Relaxed structures from a DFT study of the step N2H4 → NHNH2* + H* (N2H4 dissociates at a bond to H) on bare Rh(111)

They can include metastable forms, forms that only their symmetry keeps from distorting, and reference structures, such as a clean host or a free molecule. Many lattices were held, and may come from another functional. Learned potentials proposed many of the starting structures, and made any amorphous part.

A slab (4 H, 2 N and 64 Rh atoms), relaxed in r2SCAN+rVV10 with the first 32 atoms held:
70
Lattice="10.7142 0 0 -5.3571 9.2788 0 0 0 19" pbc="T T F"
Rh 0 1.546 4.75
Rh 2.679 1.546 4.75
Rh 5.357 1.546 4.75
Rh 8.036 1.546 4.75
Rh -1.339 3.866 4.75
Rh 1.339 3.866 4.75
Rh 4.018 3.866 4.75
Rh 6.696 3.866 4.75
Rh -2.679 6.186 4.75
Rh 0 6.186 4.75
Rh 2.679 6.186 4.75
Rh 5.357 6.186 4.75
Rh -4.018 8.506 4.75
Rh -1.339 8.506 4.75
Rh 1.339 8.506 4.75
Rh 4.018 8.506 4.75
Rh 1.339 0.773 6.937
Rh 4.018 0.773 6.937
Rh 6.696 0.773 6.937
Rh 9.375 0.773 6.937
Rh 0 3.093 6.937
Rh 2.679 3.093 6.937
Rh 5.357 3.093 6.937
Rh 8.036 3.093 6.937
Rh -1.339 5.413 6.937
Rh 1.339 5.413 6.937
Rh 4.018 5.413 6.937
Rh 6.696 5.413 6.937
Rh -2.679 7.732 6.937
Rh 0 7.732 6.937
Rh 2.679 7.732 6.937
Rh 5.357 7.732 6.937
Rh 2.68 0.005 9.096
Rh 5.353 0.003 9.105
Rh 1.341 2.323 9.091
Rh 4.016 2.341 9.135
Rh 6.686 2.324 9.094
Rh 9.369 2.321 9.091
Rh -0.002 4.641 9.09
Rh 2.681 4.645 9.089
Rh 5.352 4.642 9.095
Rh 8.028 4.642 9.093
Rh -1.339 6.967 9.091
Rh 1.355 6.953 9.126
Rh 4.013 6.958 9.097
Rh 6.679 6.954 9.121
Rh 2.674 9.277 9.093
Rh 5.353 9.276 9.092
Rh 1.273 3.847 11.242
Rh -1.354 3.866 11.25
Rh 6.719 3.852 11.249
Rh -2.671 6.191 11.25
Rh 4.004 8.544 11.246
Rh -0.016 1.54 11.251
Rh 8.021 1.545 11.251
Rh 2.635 1.564 11.283
Rh 5.372 1.574 11.285
Rh 3.976 3.883 11.341
Rh -0.022 6.19 11.253
Rh 5.406 6.214 11.31
Rh -4.035 8.513 11.252
Rh -1.344 8.483 11.278
Rh 1.348 8.498 11.263
Rh 2.638 6.17 11.35
H 4 0.786 12.24
N 3.545 5.161 12.902
N 4.746 5.858 13.289
H 3.012 4.838 13.709
H 5.373 5.253 13.82
H 4.532 6.713 13.801

A slab (4 H, 2 N and 64 Rh atoms), relaxed in rev-vdW-DF2 with the first 32 atoms held:
70
Lattice="10.7142 0 0 -5.3571 9.2788 0 0 0 19" pbc="T T F"
Rh 0 1.546 4.75
Rh 2.679 1.546 4.75
Rh 5.357 1.546 4.75
Rh 8.036 1.546 4.75
Rh -1.339 3.866 4.75
Rh 1.339 3.866 4.75
Rh 4.018 3.866 4.75
Rh 6.696 3.866 4.75
Rh -2.679 6.186 4.75
Rh 0 6.186 4.75
Rh 2.679 6.186 4.75
Rh 5.357 6.186 4.75
Rh -4.018 8.506 4.75
Rh -1.339 8.506 4.75
Rh 1.339 8.506 4.75
Rh 4.018 8.506 4.75
Rh 1.339 0.773 6.937
Rh 4.018 0.773 6.937
Rh 6.696 0.773 6.937
Rh 9.375 0.773 6.937
Rh 0 3.093 6.937
Rh 2.679 3.093 6.937
Rh 5.357 3.093 6.937
Rh 8.036 3.093 6.937
Rh -1.339 5.413 6.937
Rh 1.339 5.413 6.937
Rh 4.018 5.413 6.937
Rh 6.696 5.413 6.937
Rh -2.679 7.732 6.937
Rh 0 7.732 6.937
Rh 2.679 7.732 6.937
Rh 5.357 7.732 6.937
Rh 2.678 0.006 9.107
Rh 5.352 0.005 9.115
Rh 8.03 0.001 9.104
Rh 10.709 0 9.103
Rh 1.338 2.323 9.102
Rh 4.015 2.34 9.144
Rh 6.686 2.325 9.105
Rh 9.368 2.322 9.104
Rh -0.005 4.643 9.101
Rh 2.678 4.645 9.103
Rh 5.35 4.643 9.107
Rh 8.027 4.644 9.104
Rh -1.34 6.967 9.102
Rh 1.352 6.954 9.136
Rh 4.012 6.96 9.109
Rh 6.68 6.956 9.13
Rh -0.016 1.544 11.273
Rh 8.022 1.549 11.271
Rh 2.636 1.564 11.299
Rh 5.371 1.573 11.303
Rh -1.355 3.869 11.271
Rh 1.277 3.85 11.26
Rh 6.715 3.855 11.268
Rh -2.672 6.192 11.27
Rh -0.021 6.191 11.273
Rh 5.402 6.215 11.322
Rh -4.033 8.514 11.271
Rh -1.343 8.485 11.296
Rh 1.346 8.501 11.281
Rh 4.003 8.54 11.264
Rh 3.978 3.881 11.353
Rh 2.641 6.173 11.363
H 4.002 0.785 12.283
N 3.545 5.158 12.926
N 4.751 5.857 13.312
H 3.003 4.831 13.737
H 5.389 5.245 13.843
H 4.539 6.722 13.83

A slab (4 H, 2 N and 64 Rh atoms), relaxed in PBEsol with the first 32 atoms held:
70
Lattice="10.7142 0 0 -5.3571 9.2788 0 0 0 19" pbc="T T F"
Rh 0 1.546 4.75
Rh 2.679 1.546 4.75
Rh 5.357 1.546 4.75
Rh 8.036 1.546 4.75
Rh -1.339 3.866 4.75
Rh 1.339 3.866 4.75
Rh 4.018 3.866 4.75
Rh 6.696 3.866 4.75
Rh -2.679 6.186 4.75
Rh 0 6.186 4.75
Rh 2.679 6.186 4.75
Rh 5.357 6.186 4.75
Rh -4.018 8.506 4.75
Rh -1.339 8.506 4.75
Rh 1.339 8.506 4.75
Rh 4.018 8.506 4.75
Rh 1.339 0.773 6.937
Rh 4.018 0.773 6.937
Rh 6.696 0.773 6.937
Rh 9.375 0.773 6.937
Rh 0 3.093 6.937
Rh 2.679 3.093 6.937
Rh 5.357 3.093 6.937
Rh 8.036 3.093 6.937
Rh -1.339 5.413 6.937
Rh 1.339 5.413 6.937
Rh 4.018 5.413 6.937
Rh 6.696 5.413 6.937
Rh -2.679 7.732 6.937
Rh 0 7.732 6.937
Rh 2.679 7.732 6.937
Rh 5.357 7.732 6.937
Rh 2.678 0.003 9.078
Rh 5.353 0.005 9.087
Rh 8.031 0 9.074
Rh 1.339 2.321 9.069
Rh 4.015 2.341 9.11
Rh 6.687 2.324 9.073
Rh 9.369 2.321 9.072
Rh -0.004 4.641 9.069
Rh 2.678 4.643 9.069
Rh 5.352 4.642 9.078
Rh 8.028 4.642 9.073
Rh -1.34 6.966 9.071
Rh 1.353 6.954 9.102
Rh 4.014 6.959 9.079
Rh 6.679 6.954 9.1
Rh 5.353 9.277 9.072
Rh -0.013 1.543 11.209
Rh 8.023 1.548 11.209
Rh 2.638 1.561 11.236
Rh 5.37 1.573 11.241
Rh 1.276 3.847 11.201
Rh -1.353 3.868 11.208
Rh 6.719 3.852 11.208
Rh -2.67 6.19 11.207
Rh -0.02 6.19 11.21
Rh -4.032 8.513 11.21
Rh -1.342 8.484 11.237
Rh 1.349 8.499 11.22
Rh 4.005 8.543 11.206
Rh 3.974 3.884 11.29
Rh 2.642 6.169 11.293
Rh 5.402 6.213 11.266
H 4.004 0.784 12.197
N 3.545 5.163 12.836
N 4.74 5.855 13.223
H 2.996 4.835 13.641
H 4.531 6.727 13.732
H 5.382 5.245 13.75
